{"formula": "Ag3NaK2C6", "sg": "C2/m", "xc": "DFT-PBEsol", "average electron effective mass [m0]": 0.48}
{"formula": "BiLuSr2O6", "sg": "C2/m", "case": "(010) in-plane biaxial strain of +1.6%", "xc": "DFT-PBEsol", "remark": "doubtful", "hole eff. mass (directional harmonic avg.) [m0]": 1.295}
{"formula": "Zn3LiKO4", "sg": "Cm", "case": "(001) in-plane biaxial strain of +1.5%", "xc": "DFT-PBEsol", "calculated E_g [eV]": 1.59}
{"formula": "NbZrSi2As2", "sg": "P4mm", "xc": "PBEsol+DMFT", "largest local d moment surviving at long times in the paramagnet [μ_B]": 0.080, "largest instantaneous d-electron local moment [μ_B]": 1.708, "quasiparticle mass enhancement": 1.027}
{"formula": "Hf2ZrVN4", "sg": "Pmmm", "case": "on the lattice of Hf2ZrTiN4", "xc": "DFT-HSE06", "density of states within about 0.2 eV of the Fermi energy [states/eV per atom]": 0.189, "electron spin polarization in an energy window around E_F [%]": -17.50, "isotropic shear modulus μ (Hill approximation) [GPa]": 177.7, "VRH Young's modulus [GPa]": 438.1, "largest local spin magnetic moment μ_spin [μ_B]": 2.080, "ν (Hill average)": 0.232}
{"formula": "Bi2Tl2Ca", "sg": "P6_3/mmc", "xc": "DFT-PBEsol", "volume [Å³ per atom]": 35.5}
{"formula": "C12H9NOS2", "sg": "P2_1/c", "case": "at 1 gigapascals", "xc": "r2SCAN+D3(BJ)", "remark": "doubtful", "average electron effective mass [m0]": 4.10}
{"formula": "PdSrSb3", "sg": "I4mm", "xc": "PET-OMat-S (machine-learned potential)", "single-crystal elastic constant C44 [GPa]": 11.43, "ν (Hill average)": 0.394, "longitudinal sound speed in the polycrystalline material [km/s]": 3.379, "isotropic aggregate V_S [km/s]": 1.413, "Debye temperature from elastic wave velocities [K]": 157.1}
{"formula": "Cd2ZnSb2", "sg": "P3m1", "xc": "DFT-HSE06", "formation energy from the elements [eV atom⁻¹]": -0.02}
{"formula": "BaSiO3", "sg": "R-3m", "case": "+0.75% biaxial strain in the (0001) plane", "xc": "DFT-HSE06", "a-axis length [Å]": 5.576, "c-axis lattice parameter [Å]": 19.90, "calculated density [g/cm3]": 5.951, "nearest-neighbor distance averaged over all atoms [Å]": 2.009, "minimum first-shell coordination distance d_min of O [Å]": 1.786, "longest O–X distance (X = first-shell neighbor) [Å]": 1.864, "experiment": "unstrained BaSiO3 (P212121): density = 4.4 g/cm³ (given as specific gravity)"}
{"formula": "AlCuPt2", "sg": "P2/m", "xc": "v2-sregTM", "calculated E_g [eV]": 0.00}
{"formula": "ZrPtS4", "sg": "P2/m", "case": "+0.5% uniaxial strain along [001]", "xc": "rVV10", "volume [Å³ per atom]": 21.2}
{"formula": "Ga4RhLaSi2", "sg": "P4/mmm", "case": "with the lattice vectors of LaRhAl4Si2", "xc": "PET-MAD-S 1.6 (machine-learned potential)", "isotropic shear modulus μ (Hill approximation) [GPa]": 40.61, "VRH Young's modulus [GPa]": 106.2, "single-crystal elastic constant C11 [GPa]": 155.8, "single-crystal elastic constant C12 [GPa]": 60.75, "single-crystal elastic constant C13 [GPa]": 73.89, "single-crystal elastic constant C33 [GPa]": 105.6}
{"formula": "Ti3Si5Ge", "sg": "C2", "xc": "DFT (LDA)", "density of states within about 0.2 eV of the Fermi energy [states/eV per atom]": 0.419}
{"formula": "Ni5Mn", "sg": "Imm2", "case": "with the lattice vectors of MnPd5", "xc": "DFT-HSE06", "net magnetization [μB/atom]": 0.78}
{"formula": "CuAgN2C2O2", "sg": "P-1", "case": "P-1 order with 0% unlike pairs", "xc": "MACE-MPA-0 (machine-learned potential)", "remark": "doubtful: it includes the strain energy of another functional's geometry", "formation energy from the elements [eV atom⁻¹]": 0.31}